1. amorphous phase of In-Ga-Zn-O with 2:1:1 cation stoichiometry, In atom (bonded to 5 O at 2.09 to 2.28 Å), melt-quench model no. 4, without defects: LAK on r2SCAN geometries (remark: such values missed their lab check, which had only other elements; a learned potential made the glass) ¹¹⁵In nuclear quadrupole coupling constant (C_Q) 207 MHz
2. CH3C(CH)NC(CH3)(O)O(ads) → CH3C(CH)N(ads) + CH3C(O)O(ads) on Cu(111): rev-vdW-DF2 r(N···C) of the scissile bond in the transition structure 1.87 angstrom, imaginary frequency of the transition state (magnitude, rigid slab) 270 cm^-1, net Bader charge of the adsorbate at the transition state -1.64 e, ZPE correction to E_a,fwd -0.06 eV
3. beta-Si3N4, H(i)–P(Si), charge -1, spin 1/2, about C1 symmetry, nucleus: Si with 4 N at 1.73 to 1.75 Å, 2.91 Å from the atom with the most spin: DFT-HSE06 (remark: this charge is never the stable one; the isotropic part lacks core polarization) isotropic HFCC of ²⁹Si -27.4 MHz, ²⁹Si anisotropic HFCC A_aniso (A∥ = A_iso + 2A_aniso) -1.93 MHz
4. gas-phase dissociation Ga(MeCp)Me2⁻ → Ga(MeCp)Me + CH3⁻: ωB97M-V//ωB97X-D3(BJ) (remark: not checked against measurements) energy of dissociation at 0 K 3.17 eV
5. gas-phase abstraction Ir(MeCp)(cod) + H → Ir(cyclo[C(CH2)CHCHCHCH])(cod) + H2, cod: 1,5-cyclooctadiene: PBE0-D3(BJ)//ωB97X-D3(BJ) (remark: the same calculation in ωB97M-V missed its lab check on activation energies) activation enthalpy at 298 K relative to the separated reactants on the doublet surface 14.4 kJ/mol
6. amorphous In-Ga-Zn oxide (In:Ga:Zn = 5:1:3), O atom (bonded to 3 In and 1 Ga at 1.88 to 2.41 Å), defect-free, quenched sample 1: LAK on r2SCAN geometries (remark: such values missed their lab check; a learned potential made the glass) ¹⁷O quadrupole coupling constant (C_Q) 3.32 MHz
7. amorphous SiO2 bearing 4.1 OH groups per square nanometer, Hf atom (in C16H41HfN4; bonded to 4 N, and to O of the surface) of reacted Hf(NEt2)4 (turned into C16H41HfN4 (with H from the slab, on O)), adsorbate coverage of 0.34 per nm²: r2SCAN ΔSCF on r2SCAN+rVV10 geometries (remark: its lab check passed, but had no case like this; one small patch, and a learned potential made the glass; the surface is metastable, as it has a lower form; its calibration, in a metal, may not carry over; other products may be lower; less sure for a transition metal in a compound) Hf 4f7/2 BE (vs. E_vac of the adsorbate-free surface, one-point calibration to experiment) 20.63 eV
8. amorphous phase of In-Ga-Zn-O with 1:1:4 cation stoichiometry, Zn atom (bonded to 4 O; 3.70 Å from the defect) at an O vacancy (charge 0; the missing O was bonded to 4 Zn; nearest metals Zn at 1.5 Å, Zn at 1.8 Å, Zn at 1.9 Å, Zn at 3.2 Å and Zn at 3.3 Å): DFT-r2SCAN (remark: not checked against measurements; a learned potential made the glass; with the core hole its sign may differ) Zn 1s binding energy shift without final-state effects, relative to the Zn average in the defect-free film -0.38 eV, Zn 1s binding energy shift without final-state effects, relative to the same atom in the absence of the defect -0.18 eV
9. single Cu adatom on clean ZrN(100): r2SCAN+rVV10 (remark: this method missed its lab check on metal adatoms; the program warned about an electronic state) adatom adsorption energy, E_ads = E(slab+atom) − E(slab) − E(atom) -2.476 eV
10. Me3Ga adsorbed on adsorbate-free Ti(0001), not dissociated, surface concentration 0.84E14 cm-2: r2SCAN+rVV10 (remark: the slab's magnetism is unchecked; the slab's magnetism is probably much exaggerated; at best metastable, as a reacted form is lower in r2SCAN+rVV10; some Bader basins are ill defined) total Bader charge summed over the adsorbate atoms, net of nuclear charge -1.13 e
11. the aqueous equilibrium [Ce(H2O)9]⁴⁺ + F⁻ ⇌ [CeF(H2O)7]³⁺ + 2 H2O: PBE0-D3(BJ)/SMD//B3LYP-D4 with no outer waters (remark: the same calculation in ωB97M-V/SMD missed its lab check; the method's mean absolute error on like measurements is 8.8 log units) binding constant expressed as log10 K at 25 °C 29.5
12. SiOCH/W(110) interface with a thin melt-quenched SiOCH layer on bcc W, 51 atoms/nm² layer, averaged over 2 samples, 114 Å² surface cell: LAK + Boltzmann transport (remark: the same calculation in r2SCAN missed its lab check; a learned potential made the layer) drift-momentum loss fraction 1 − p on electron scattering (specular = 0) 0.657, resistivity size-effect coefficient per surface, Δρ × t, thick-film limit, average over current directions 10.73 μΩ cm nm, (ρ − ρ_bulk)·d per surface of a thick film, current parallel to [001] 14.38 μΩ cm nm, (ρ − ρ_bulk)·d per surface of a thick film, current parallel to [1-10] 7.06 μΩ cm nm
13. amorphous phase of In-Ga-Zn-O with 4:2:3 cation stoichiometry, O atom (neighbours Ga at 1.81 Å (which has 4 O), Zn at 2.03 Å (4 O), In at 2.04 Å (6 O); 2.33 Å from the defect) at interstitial H (charge -1; as H on metal; nearest metals Zn at 1.6 Å, Zn at 2.0 Å, Ga at 2.5 Å, In at 3.2 Å and In at 3.2 Å): r2SCAN ΔSCF (remark: not checked against measurements; a learned potential made the glass; usually not the lowest form at this charge; without the cell's charged background, about 0.2 eV higher per unit of positive charge) O 1s core-level binding energy shift relative to the O average in the defect-free film -0.29 eV
14. elementary step CH2NH* → CH2N* + H* at the Al/Sc-terminated (111) surface of Al3Sc: optB88-vdW//rev-vdW-DF2 (remark: the same calculation in rev-vdW-DF2 missed its lab check) intrinsic activation energy of the surface step, from the adsorbed reactant 1.39 eV, transition-state energy relative to the gas-phase reactant -0.73 eV
15. cubic SrTiO3 (Pm-3m), interstitial Cu: DFT-HSE06 (remark: a lower state may be missing; less sure for a partly filled d or f shell; the host's gap is unsure; this method missed its lab check) trap level E_t − E_v (3+/2+) 0.97 eV, trap depth E_c − E_t (3+/2+) 2.36 eV, trap level E_t − E_v (2+/1+) 2.39 eV, trap depth E_c − E_t (2+/1+) 0.94 eV
16. gas-phase reaction e + GaF2(OH) → OH⁺ + GaF2 + 2e: r2SCAN-D4//ωB97X-D3(BJ) (remark: not checked against measurements) thermodynamic energy threshold E_thr at 0 K 17.05 eV
17. H2O adsorbed on Si-terminated NiSi2(111): detailed balance with unit sticking on r2SCAN+rVV10//rev-vdW-DF2 (remark: the same calculation in rev-vdW-DF2 missed its lab check on binding energies) log10(k_des/s⁻¹) at 200 °C 11.8, log10(k_des/s⁻¹) at 300 °C 12.2, log10(k_des/s⁻¹) at 400 °C 12.5
18. pristine molybdenum (110) substrate, Cl atom (in ClW; bonded to W) of reacted WCl5 (split into ClW (on Mo) and 4 × Cl (on Mo)), adsorbate coverage of 0.89 per nm²: PBEsol ΔSCF on r2SCAN+rVV10 geometries (remark: not checked against measurements; other products may be lower; a charge-transfer final state, so the main line may lie higher) Cl 2p3/2 binding energy plus the adsorbate-free surface's work function minus the 2p3/2 binding energy of Cl bonded to H in gaseous HCl -4.25 eV
19. amorphous Al2O3 bearing 7.2 OH groups per square nanometer, surface O atom (bonded to S of the adsorbate; 1.1 Å below the adsorbate-free surface's top heavy atom) beside reacted SF4 (split into F2OS (with O from the slab, with no bond to the surface), HF (with H from the slab, with no bond to the surface) and F (on Al)), adsorbate coverage of 0.90 per nm²: r2SCAN on r2SCAN+rVV10 geometries (remark: one small patch, and a learned potential made the glass; the surface is metastable, as it has a lower form; other products may be lower) net Bader charge of the oxygen atom in the ground state -1.30 e, net Bader charge of the core-ionized oxygen atom, core-hole charge included -0.74 e
20. TiO2 in the α-PbO2 structure with 5 Ti replaced by Hf in a cell of 8 formula units, stress-free P1 structure, one SQS configuration: HSE06 on r2SCAN+rVV10 geometries (remark: not checked against measurements; the α-PbO2-type cell's phonons weren't tested) calculated E_gap 4.80 eV
21. I-exchanged Si(111):H (one H per top Si atom) with 7.8 H per nm² converted to I, removal of one surface atom as SiI2(g), lateral cell area of 1.15 nm²: HSE06//r2SCAN+rVV10 (remark: not checked against measurements; an upper bound) energy of removal at the most favourable site found, using surface ligands where any are needed 4.55 eV
22. surface reaction NiCl2(ads) + SiI3(ads) → NiCl(ads) + SiClI3(ads) on Ni/Si-terminated NiSi(111): rev-vdW-DF2 (remark: this method missed its lab check; further bonds break past the saddle; the top lies below the separated reactants or products) reaction barrier referenced to the separately adsorbed reactants 0.36 eV
23. interstitial H near the interface of SiO2 on Si(111), 0.1 Å into the amorphous SiO2 from interface 2, bonded to 2 Si at charge +1, bonded to 1 Si at charge -1: DFT-HSE06 (remark: one site in one model; this method missed its lab check) isotropic Si-29 hyperfine coupling constant of the atom with the largest spin density, charge state 0 -244.1 MHz
24. GaP, V(P)–V(Ga), charge +2, spin 1, about Cs symmetry, nucleus: P with 3 Ga at 2.35 to 2.36 Å, 3.67 Å from the atom with the most spin, mean of 2 alike: DD-PBE0 on HSE06 geometries (remark: the isotropic part lacks core polarization) A_iso(³¹P) 217 MHz, b(³¹P) (A∥ = a + 2b) 63.7 MHz